Relaxed structures from a DFT study of Zn on Hf's site near the interface of amorphous HfO2 on amorphous In3GaZn2O8

They can include metastable forms and reference structures, such as a clean host or a free molecule. Learned potentials proposed many of the starting structures, and made any amorphous part.

A periodic cell (Ga10Hf39In30O160Zn21, net moment 2 μB), relaxed in r2SCAN:
260
Lattice="11 0 0 0 11 0 0 0 26.6804" pbc="T T T"
In 1.681 9.259 0.244
O 4.311 5.694 0.326
O 5.072 10.993 0.51
Ga 0.829 4.082 0.74
O 3.441 8.252 0.693
In 9.611 1.823 0.945
O 10.489 5.386 0.887
Zn 5.069 1.87 1.089
O 0.384 7.775 1.094
O 6.976 5.292 1.449
Zn 6.891 7.38 1.453
O 7.407 9.661 1.507
O 8.837 7.336 1.557
In 9.601 9.383 1.785
O 0.552 2.606 1.898
O 0.68 10.207 1.887
In 1.845 0.956 2.036
O 1.914 5.04 1.999
In 4.824 9.497 1.962
In 3.637 6.485 2.102
In 8.87 5.263 2.331
Zn 7.215 0.396 2.363
O 3.557 2.156 2.408
Ga 0.708 6.457 2.393
O 9.224 0.406 2.48
O 6.403 2.258 2.533
Zn 5.916 4.109 2.502
O 9.121 3.199 2.763
O 5.357 7.601 2.759
O 3.108 10.409 2.939
Zn 3.009 3.786 3.308
O 2.096 7.338 3.278
O 4.575 5.015 3.492
O 5.759 10.682 3.559
O 10.486 5.912 3.658
In 1.519 9.243 3.719
Zn 4.239 0.863 3.828
O 10.246 9.079 3.882
Zn 7.746 2.438 3.978
In 10.978 3.393 3.975
O 0.695 1.275 4.239
O 7.857 5.609 4.248
In 9.942 0.122 4.518
In 5.743 6.573 4.665
In 9.227 7.378 4.684
O 1.844 3.917 4.818
O 7.256 8.067 4.936
O 7.992 0.695 4.951
In 6.622 9.933 5.343
O 3.503 1.376 5.484
O 7.049 3.102 5.71
O 9.787 3.659 5.656
O 3.836 6.922 5.69
O 1.849 9.297 5.774
Ga 8.107 4.65 5.856
In 1.535 1.216 6.219
In 2.608 5.274 6.203
O 6.272 5.477 6.394
O 4.734 9.729 6.365
O 10.664 0.074 6.526
Ga 3.352 8.478 6.546
O 9.904 7.957 6.562
Ga 4.25 0.442 6.898
Zn 5.509 3.604 6.87
In 7.641 1.424 6.977
Zn 0.318 9.202 6.983
O 7.446 10.362 7.227
O 5.56 1.614 7.428
O 8.804 5.342 7.448
O 3.838 4.237 7.502
O 1.038 5.53 7.499
In 10.572 3.994 7.684
O 2.731 0.343 7.908
O 0.854 2.285 7.938
Ga 9.14 7.082 7.946
O 9.077 2.34 8.109
Zn 6.378 6.077 8.2
O 2.856 8.097 8.291
In 10.334 0.599 8.58
O 6.331 4.097 8.814
O 7.531 7.572 8.767
O 0.508 9.776 8.873
Zn 1.475 6.74 8.991
In 7.027 9.695 9.123
O 10.408 7.033 9.29
Zn 5.412 1.317 9.438
Zn 2.145 1.944 9.356
In 2.654 9.816 9.516
In 4.32 4.475 9.576
O 4.968 10.39 9.624
O 7.28 1.197 9.723
In 8.008 3.364 9.767
O 10.035 4.259 9.808
O 9.061 10.045 9.753
O 3.99 2.458 9.907
O 5.282 6.44 9.852
O 2.655 5.649 10.253
Ga 10.519 8.814 10.263
O 10.443 1.213 10.547
O 2.315 0.466 10.744
O 1.319 8.006 10.718
Ga 9.799 5.926 10.788
In 7.01 7.085 11.036
In 3.764 7.205 11.123
O 1.653 2.958 11.216
O 8.005 5.274 11.198
O 6.669 9.127 11.208
In 8.53 0.57 11.275
O 9.168 7.678 11.348
In 10.599 3.06 11.596
O 3.53 9.165 11.604
Ga 5.147 10.136 11.6
O 8.487 2.7 11.776
Zn 0.783 0.416 11.874
In 3.571 1.926 11.95
O 4.071 4.077 12.124
In 2.045 4.787 12.129
O 10.82 9.718 12.091
O 10.884 5.256 12.177
O 5.44 0.906 12.267
O 5.403 6.779 12.573
In 1.344 8.355 12.788
Zn 8.031 4.207 12.922
In 9.142 8.808 13.117
O 8.135 10.752 13.122
O 10.774 1.522 13.164
O 2.6 6.602 13.199
Ga 5 5.112 13.293
O 2.57 0.972 13.556
O 5.199 9.852 13.657
O 6.406 4.121 13.871
O 10.707 7.51 13.873
O 1.213 3.909 13.966
Zn 5.852 8.055 14.048
O 7.718 7.758 14.116
Hf 6.348 0.415 14.273
Zn 3.382 10.348 14.345
O 9.227 4.556 14.402
Hf 10.972 5.588 14.361
Zn 9.696 0.703 14.644
Hf 1.161 2.003 14.703
O 2.206 8.777 14.688
O 4.322 5.319 15.023
O 5.223 1.944 15.127
Hf 3.136 6.998 15.332
O 0.432 10.955 15.356
O 8.034 0.447 15.491
Zn 8.274 6.788 15.617
O 10.375 2.402 15.654
O 4.856 8.019 15.712
Hf 5.812 3.923 15.846
O 1.476 5.933 15.808
O 5.765 10.674 16.148
O 2.424 2.355 16.231
O 9.976 5.975 16.233
O 3.067 10.716 16.273
O 7.496 2.852 16.423
Hf 9.248 3.893 16.437
O 7.004 5.457 16.416
Hf 1.312 9.741 16.646
Hf 4.313 1.197 16.832
O 7.621 7.952 17.139
O 2.411 7.835 17.298
Hf 5.808 8.988 17.303
Hf 7.84 0.969 17.416
O 4.509 3.485 17.351
O 10.759 8.288 17.4
O 0.196 4.137 17.543
Hf 0.581 6.389 17.619
O 9.587 10.714 17.669
Hf 2.144 3.359 17.914
O 5.95 1.376 18.149
O 4.977 7.156 18.093
O 8.72 4.689 18.247
O 9.307 2.112 18.278
Hf 7.178 6.013 18.396
Hf 9.03 8.881 18.395
O 1.415 10.622 18.48
O 4.431 9.832 18.561
O 7.265 10.15 18.569
O 3.401 1.829 18.671
O 2.18 5.278 18.693
O 0.938 2.191 19.061
Hf 10.636 0.561 19.212
O 5.815 7.665 19.21
Hf 3.383 8.097 19.219
O 6.061 4.75 19.284
Hf 10.172 3.665 19.431
Hf 5.316 2.911 19.452
O 10.729 5.856 19.533
O 8.484 7.203 19.537
O 1.42 7.834 19.855
O 9.995 9.603 20.041
Zn 5.859 10.666 19.982
Hf 2.751 0.535 20.104
O 6.958 2.437 20.488
Hf 1.54 5.805 20.645
O 3.619 6.603 20.574
O 4.663 1.085 20.726
O 9.972 1.863 20.733
O 8.828 4.452 20.754
O 3.221 9.593 20.773
O 0.87 0.09 20.988
O 0.6 3.981 21.034
O 4.327 3.707 21.094
Hf 9.33 6.319 21.181
Hf 0.609 9.092 21.343
O 2.407 1.898 21.644
O 6.123 9.736 21.75
O 0.103 6.962 21.948
Hf 7.544 3.488 22.002
Hf 0.466 2.116 22.065
Hf 4.411 5.507 22.138
O 8.044 7.578 22.144
O 6.424 5.182 22.358
O 2.307 5.685 22.521
Hf 4.202 2.177 22.629
Hf 4.102 9.198 22.638
Hf 7.872 9.476 22.695
O 2.03 8.613 22.818
O 10.071 9.393 22.753
O 8.836 5.314 23.09
O 4.085 0.108 23.156
O 6.213 2.354 23.232
O 4.91 7.349 23.189
O 8.883 2.604 23.322
O 4.066 4.087 23.577
O 0.613 0.643 23.699
O 0.455 3.225 23.792
Hf 7.236 6.524 23.804
Hf 1.38 6.909 23.824
O 8.517 10.93 24.151
O 7.222 8.603 24.318
O 3.237 1.925 24.591
Hf 9.744 4.184 24.552
Hf 10.414 10.25 24.627
Hf 7.5 1.724 24.702
O 3.85 9.193 24.813
O 6.103 0.188 24.914
O 10.943 5.914 24.88
O 5.748 5.766 25.02
O 2.826 6.315 25.028
O 0.543 8.525 25.199
Hf 4.101 0.155 25.267
Hf 1.165 1.874 25.271
O 8.067 3.508 25.537
O 8.398 6.24 25.485
Hf 3.864 4.26 25.556
Hf 4.493 7.357 25.62
Hf 7.231 9.914 26.133
O 10.795 0.55 26.15
O 10.61 3.1 26.184
O 9.235 9.155 26.182
O 5.317 3.099 26.309
O 2.152 3.519 26.273
Zn 6.756 4.665 26.333
Hf 10.011 7.113 26.322
O 2.36 0.306 26.482
O 7.922 0.939 26.628
O 6.023 8.282 26.605

A periodic cell (Ga10Hf39In30O160Zn21, charge -1, net moment 1 μB), relaxed in r2SCAN:
260
Lattice="11 0 0 0 11 0 0 0 26.6804" pbc="T T T"
In 1.68 9.254 0.229
O 4.324 5.703 0.329
O 5.038 0.028 0.528
Ga 0.836 4.071 0.75
O 3.421 8.248 0.707
In 9.621 1.809 0.929
O 10.509 5.387 0.913
Zn 5.051 1.891 1.092
O 0.378 7.787 1.12
O 6.986 5.292 1.445
Zn 6.894 7.379 1.449
O 7.422 9.648 1.482
O 8.84 7.328 1.594
In 9.597 9.384 1.773
O 0.567 2.598 1.917
In 4.841 9.483 1.923
O 0.679 10.218 1.885
In 1.872 0.949 1.981
O 1.923 5.037 2.003
In 3.635 6.494 2.094
Zn 7.2 0.42 2.244
In 8.873 5.253 2.335
O 3.554 2.158 2.426
Ga 0.709 6.449 2.395
O 9.219 0.407 2.477
O 6.408 2.276 2.519
Zn 5.908 4.12 2.481
O 9.131 3.192 2.763
O 5.353 7.599 2.772
O 3.111 10.401 2.922
Zn 3.009 3.793 3.31
O 2.092 7.331 3.288
O 4.576 5.016 3.485
O 5.771 10.695 3.519
O 10.493 5.913 3.668
In 1.516 9.242 3.685
Zn 4.232 0.838 3.823
O 10.247 9.084 3.878
Zn 7.739 2.428 3.968
In 10.978 3.38 3.982
O 7.871 5.616 4.24
O 0.676 1.27 4.261
In 9.93 0.121 4.506
In 5.745 6.578 4.668
In 9.22 7.372 4.66
O 1.839 3.927 4.811
O 7.991 0.689 4.947
O 7.265 8.092 4.878
In 6.62 9.946 5.306
O 3.486 1.342 5.476
O 9.776 3.654 5.642
O 7.034 3.096 5.681
O 3.815 6.914 5.677
O 1.826 9.306 5.745
Ga 8.07 4.651 5.858
In 1.525 1.163 6.224
In 2.594 5.264 6.224
O 4.724 9.714 6.319
O 6.297 5.515 6.375
O 10.638 0.046 6.516
O 9.884 7.937 6.545
Ga 3.331 8.477 6.515
Ga 4.244 0.418 6.896
Zn 5.484 3.596 6.88
In 7.612 1.427 6.962
Zn 0.301 9.177 6.971
O 7.433 10.353 7.202
O 5.549 1.577 7.42
O 8.804 5.317 7.448
O 3.809 4.24 7.512
O 0.998 5.536 7.476
In 10.562 3.981 7.667
O 2.717 0.304 7.891
O 0.841 2.262 7.92
Ga 9.129 7.059 7.936
O 9.062 2.328 8.085
Zn 6.351 6.068 8.187
O 2.823 8.1 8.251
In 10.303 0.583 8.566
O 6.323 4.084 8.808
O 7.524 7.563 8.751
O 0.485 9.765 8.852
Zn 1.461 6.73 8.977
In 7.013 9.683 9.099
O 10.397 7.025 9.28
Zn 5.402 1.306 9.433
Zn 2.121 1.941 9.355
In 2.631 9.796 9.518
In 4.303 4.464 9.569
O 4.958 10.376 9.598
O 7.274 1.195 9.71
O 9.044 10.034 9.732
In 8.005 3.357 9.758
O 10.032 4.243 9.797
O 5.271 6.432 9.844
O 3.974 2.444 9.891
O 2.641 5.654 10.237
Ga 10.503 8.803 10.254
O 10.418 1.212 10.52
O 2.299 0.457 10.734
O 1.317 8.022 10.698
Ga 9.792 5.913 10.777
In 7.006 7.077 11.026
In 3.76 7.188 11.136
O 1.646 2.964 11.191
O 7.998 5.265 11.174
O 6.654 9.113 11.175
In 8.518 0.564 11.265
O 9.16 7.668 11.337
In 10.595 3.041 11.599
O 3.529 9.157 11.581
Ga 5.143 10.126 11.588
O 8.479 2.697 11.769
Zn 0.757 0.399 11.856
In 3.554 1.917 11.94
O 4.065 4.085 12.086
In 2.032 4.789 12.114
O 10.802 9.704 12.07
O 5.426 0.897 12.237
O 10.873 5.25 12.167
O 5.407 6.782 12.565
In 1.351 8.366 12.778
Zn 8.043 4.213 12.916
In 9.135 8.807 13.109
O 8.095 10.724 13.084
O 10.793 1.518 13.153
O 2.607 6.609 13.164
Ga 4.993 5.11 13.268
O 2.595 0.992 13.572
O 5.2 9.845 13.648
O 6.401 4.12 13.831
O 10.717 7.519 13.86
O 1.222 3.933 13.957
O 7.723 7.719 14.081
Zn 5.864 8.052 14.057
Hf 6.348 0.419 14.26
O 9.218 4.592 14.398
Hf 10.977 5.604 14.368
Zn 3.393 10.373 14.363
Zn 9.731 0.728 14.684
Hf 1.155 2.028 14.701
O 2.238 8.778 14.673
O 4.313 5.317 14.993
O 5.215 1.958 15.094
Hf 3.162 7.01 15.339
O 0.462 10.958 15.359
O 8.046 0.438 15.463
Zn 8.282 6.759 15.596
O 10.408 2.426 15.668
O 4.896 7.996 15.739
Hf 5.815 3.917 15.811
O 1.491 5.957 15.809
O 5.751 10.719 16.126
O 2.431 2.361 16.23
O 9.995 5.974 16.235
O 3.094 10.715 16.301
O 7.504 2.853 16.373
Hf 9.262 3.89 16.434
O 6.955 5.478 16.387
Hf 1.33 9.755 16.658
Hf 4.331 1.224 16.83
O 7.655 7.953 17.089
O 4.531 3.477 17.323
O 2.495 7.836 17.297
Hf 5.845 9.011 17.306
Hf 7.837 0.969 17.395
O 10.798 8.293 17.364
O 0.193 4.16 17.567
Hf 0.609 6.402 17.636
O 9.598 10.722 17.665
Hf 2.116 3.348 17.916
O 5.971 1.4 18.162
O 8.673 4.688 18.227
O 9.28 2.115 18.279
Hf 7.1 6.048 18.353
O 5.308 7.395 18.447
Hf 9.048 8.879 18.36
O 7.278 10.106 18.465
O 1.417 10.633 18.484
O 4.491 9.861 18.65
O 3.401 1.845 18.674
O 2.206 5.266 18.702
O 0.918 2.179 19.049
Hf 10.621 0.562 19.229
Hf 3.488 8.098 19.185
O 5.975 4.816 19.266
Hf 5.295 2.959 19.444
Hf 10.125 3.679 19.425
O 10.703 5.884 19.516
O 8.364 7.227 19.528
O 1.449 7.775 19.79
O 10.089 9.518 19.981
Hf 2.752 0.539 20.102
Zn 6.005 10.753 20.103
O 6.926 2.58 20.476
Hf 1.544 5.808 20.634
O 3.663 6.664 20.631
O 4.657 1.092 20.747
O 9.958 1.894 20.726
O 8.821 4.486 20.767
O 3.067 9.576 20.785
O 0.844 0.119 20.985
O 0.591 3.987 21.009
O 4.299 3.721 21.105
Hf 9.31 6.358 21.149
Hf 0.699 9.075 21.267
O 7.568 10.95 21.269
O 2.4 1.903 21.649
O 5.93 9.41 21.785
O 0.107 6.968 21.92
Hf 0.456 2.126 22.05
Hf 7.538 3.52 22.027
Hf 4.409 5.511 22.157
O 8.072 7.588 22.162
O 6.421 5.224 22.364
O 2.293 5.663 22.518
Hf 4.202 2.176 22.623
Hf 7.92 9.534 22.634
Hf 4.045 9.18 22.657
O 10.093 9.418 22.735
O 1.985 8.589 22.857
O 8.838 5.314 23.104
O 4.083 0.103 23.159
O 6.211 2.384 23.261
O 8.891 2.592 23.332
O 4.803 7.325 23.299
O 4.062 4.087 23.595
O 0.618 0.646 23.698
O 0.454 3.229 23.794
Hf 7.258 6.562 23.822
Hf 1.368 6.88 23.815
O 8.52 10.882 24.241
O 7.185 8.595 24.344
Hf 9.737 4.177 24.549
O 3.227 1.92 24.593
Hf 10.436 10.228 24.598
Hf 7.511 1.708 24.695
O 3.809 9.211 24.849
O 6.101 0.192 24.924
O 10.936 5.902 24.893
O 5.769 5.772 25.033
O 2.8 6.3 25.062
O 0.543 8.502 25.215
Hf 4.103 0.165 25.268
Hf 1.161 1.875 25.26
O 8.405 6.241 25.514
O 8.074 3.488 25.553
Hf 3.854 4.272 25.566
Hf 4.491 7.354 25.584
O 10.795 0.549 26.145
Hf 7.251 9.874 26.08
O 10.618 3.106 26.199
O 9.259 9.131 26.2
O 5.307 3.121 26.331
O 2.161 3.5 26.294
Zn 6.761 4.66 26.325
Hf 10.025 7.105 26.332
O 2.352 0.314 26.497
O 5.974 8.306 26.649
O 7.902 0.94 26.66

A periodic cell (Ga10Hf39In30O160Zn21, net moment 2 μB), relaxed in r2SCAN:
260
Lattice="11 0 0 0 11 0 0 0 26.6804" pbc="T T T"
In 1.675 9.274 0.238
O 4.313 5.717 0.329
O 5.055 0.023 0.51
O 3.424 8.265 0.7
Ga 0.828 4.087 0.751
In 9.615 1.818 0.939
O 10.496 5.399 0.893
Zn 5.064 1.889 1.09
O 0.374 7.803 1.115
O 6.982 5.301 1.44
Zn 6.888 7.39 1.441
O 7.411 9.673 1.48
O 8.834 7.345 1.572
In 9.59 9.396 1.776
O 0.562 2.611 1.912
In 4.836 9.5 1.932
O 0.673 10.232 1.888
In 1.864 0.964 1.998
O 1.916 5.053 1.997
In 3.633 6.504 2.102
Zn 7.202 0.415 2.312
In 8.871 5.267 2.329
O 3.559 2.166 2.42
Ga 0.707 6.466 2.392
O 9.217 0.415 2.48
O 6.414 2.277 2.518
Zn 5.917 4.123 2.489
O 9.13 3.203 2.756
O 5.353 7.611 2.763
O 3.107 10.413 2.92
Zn 3.011 3.802 3.305
O 2.091 7.349 3.281
O 4.578 5.024 3.478
O 5.758 10.696 3.537
O 10.487 5.927 3.657
In 1.512 9.256 3.692
Zn 4.226 0.852 3.829
O 10.242 9.089 3.877
Zn 7.748 2.447 3.973
In 10.977 3.387 3.982
O 7.869 5.619 4.235
O 0.676 1.272 4.257
In 9.927 0.124 4.513
In 5.744 6.584 4.667
In 9.219 7.377 4.667
O 1.837 3.939 4.799
O 7.985 0.69 4.94
O 7.263 8.097 4.868
In 6.615 9.943 5.323
O 3.478 1.345 5.482
O 9.77 3.651 5.638
O 7.03 3.1 5.681
O 3.811 6.915 5.671
O 1.827 9.311 5.75
Ga 8.066 4.657 5.858
In 1.519 1.161 6.229
In 2.591 5.264 6.224
O 4.722 9.713 6.33
O 6.297 5.519 6.371
O 10.637 0.044 6.517
Ga 3.329 8.474 6.518
O 9.883 7.937 6.55
Ga 4.238 0.418 6.898
Zn 5.481 3.595 6.876
In 7.61 1.43 6.959
Zn 0.302 9.175 6.976
O 7.44 10.355 7.208
O 5.547 1.574 7.418
O 8.805 5.315 7.448
O 3.808 4.237 7.509
O 0.996 5.53 7.478
In 10.558 3.976 7.667
O 2.715 0.303 7.898
O 0.837 2.257 7.924
Ga 9.131 7.055 7.94
O 9.059 2.324 8.087
Zn 6.351 6.065 8.185
O 2.82 8.094 8.254
In 10.297 0.577 8.567
O 6.322 4.081 8.805
O 7.524 7.558 8.754
O 0.481 9.761 8.857
Zn 1.46 6.722 8.978
In 7.013 9.677 9.103
O 10.398 7.019 9.286
Zn 5.399 1.3 9.427
Zn 2.122 1.932 9.354
In 2.628 9.79 9.52
In 4.303 4.457 9.563
O 4.957 10.369 9.608
O 7.269 1.193 9.716
O 9.04 10.027 9.74
In 8.001 3.349 9.761
O 10.029 4.236 9.8
O 5.269 6.427 9.843
O 3.975 2.438 9.893
O 2.643 5.645 10.242
Ga 10.501 8.794 10.255
O 10.414 1.201 10.523
O 2.302 0.447 10.741
O 1.322 8.015 10.702
Ga 9.791 5.903 10.781
In 7.005 7.066 11.019
In 3.76 7.184 11.13
O 1.646 2.952 11.197
O 7.995 5.254 11.181
O 6.652 9.101 11.182
In 8.512 0.556 11.267
O 9.158 7.656 11.341
In 10.594 3.032 11.594
O 3.529 9.148 11.601
Ga 5.143 10.117 11.588
Zn 0.75 0.386 11.846
O 8.48 2.687 11.776
In 3.556 1.905 11.938
O 4.065 4.067 12.099
In 2.034 4.778 12.113
O 10.8 9.692 12.076
O 10.874 5.24 12.172
O 5.43 0.884 12.254
O 5.401 6.763 12.567
In 1.35 8.354 12.781
Zn 8.039 4.202 12.916
In 9.133 8.796 13.108
O 8.093 10.716 13.09
O 10.803 1.507 13.158
O 2.599 6.595 13.183
Ga 4.994 5.092 13.274
O 2.611 0.982 13.585
O 5.204 9.83 13.659
O 6.406 4.112 13.853
O 10.715 7.508 13.867
O 1.227 3.923 13.961
Zn 5.86 8.034 14.045
O 7.721 7.722 14.096
Hf 6.354 0.401 14.254
O 9.214 4.585 14.404
Hf 10.981 5.592 14.364
Zn 3.39 10.349 14.352
Zn 9.739 0.721 14.683
Hf 1.168 2.019 14.69
O 2.23 8.765 14.687
O 4.312 5.29 15.005
O 5.221 1.945 15.119
Hf 3.158 6.986 15.334
O 0.472 10.955 15.37
O 8.053 0.438 15.464
Zn 8.291 6.728 15.577
O 10.42 2.417 15.676
O 4.898 7.968 15.737
Hf 5.81 3.906 15.82
O 1.494 5.934 15.817
O 5.768 10.693 16.138
O 2.461 2.358 16.221
O 9.999 5.961 16.239
O 3.108 10.683 16.307
O 7.501 2.845 16.393
Hf 9.267 3.871 16.425
O 6.956 5.462 16.4
Hf 1.329 9.742 16.656
Hf 4.329 1.185 16.818
O 7.669 7.909 17.101
O 2.5 7.811 17.306
Hf 5.856 8.962 17.289
Hf 7.832 0.952 17.394
O 4.546 3.507 17.394
O 10.808 8.286 17.362
O 0.186 4.15 17.569
Hf 0.61 6.392 17.633
O 9.602 10.716 17.66
Hf 2.094 3.34 17.9
O 5.958 1.373 18.178
O 8.687 4.69 18.226
O 9.27 2.103 18.293
Hf 7.143 6.04 18.351
O 5.33 7.314 18.449
Hf 9.059 8.874 18.351
O 7.286 10.078 18.456
O 1.419 10.628 18.49
O 3.376 1.815 18.656
O 2.204 5.247 18.706
O 4.529 9.8 18.651
O 0.909 2.178 19.048
Hf 10.616 0.558 19.23
Hf 3.493 8.063 19.182
Hf 5.189 2.9 19.419
Hf 10.133 3.669 19.43
O 6.119 4.699 19.371
O 10.707 5.881 19.52
O 8.373 7.218 19.525
O 1.46 7.772 19.805
O 10.075 9.515 19.985
Hf 2.739 0.521 20.106
Zn 5.988 10.681 20.075
O 6.954 2.701 20.402
Hf 1.543 5.799 20.636
O 3.67 6.634 20.62
O 4.687 1.129 20.713
O 9.961 1.888 20.735
O 8.818 4.488 20.755
O 3.095 9.579 20.773
O 0.845 0.112 20.985
O 0.587 3.984 21.015
O 4.282 3.737 21.098
Hf 9.314 6.367 21.155
O 7.543 0.042 21.256
Hf 0.688 9.073 21.274
O 2.405 1.896 21.638
O 5.936 9.43 21.75
O 0.102 6.973 21.925
Hf 0.459 2.126 22.059
Hf 7.569 3.619 22.099
Hf 4.391 5.525 22.181
O 8.085 7.614 22.156
O 6.408 5.265 22.377
O 2.286 5.675 22.524
Hf 4.197 2.193 22.626
Hf 7.924 9.577 22.603
Hf 4.05 9.195 22.655
O 10.094 9.435 22.728
O 1.991 8.602 22.846
O 4.097 0.12 23.139
O 8.8 5.303 23.09
O 6.233 2.405 23.19
O 8.898 2.633 23.332
O 4.816 7.346 23.288
O 4.067 4.086 23.602
O 0.615 0.659 23.697
O 0.453 3.241 23.795
Hf 7.237 6.622 23.829
Hf 1.363 6.902 23.821
O 8.525 10.923 24.206
O 7.182 8.657 24.309
O 3.217 1.923 24.579
Hf 9.748 4.197 24.567
Hf 10.425 10.245 24.601
Hf 7.511 1.725 24.687
O 3.808 9.227 24.838
O 6.094 0.234 24.908
O 10.924 5.922 24.881
O 5.76 5.798 25.033
O 2.797 6.311 25.053
O 0.539 8.519 25.212
Hf 4.098 0.178 25.264
Hf 1.157 1.882 25.266
O 8.054 3.523 25.525
O 8.398 6.29 25.487
Hf 3.845 4.288 25.576
Hf 4.479 7.373 25.601
O 10.797 0.555 26.146
Hf 7.237 9.911 26.084
O 10.603 3.112 26.197
O 9.244 9.159 26.189
O 5.296 3.127 26.325
O 2.149 3.513 26.289
Zn 6.743 4.675 26.324
Hf 10.016 7.133 26.33
O 2.357 0.33 26.499
O 7.915 0.964 26.628
O 5.992 8.312 26.622
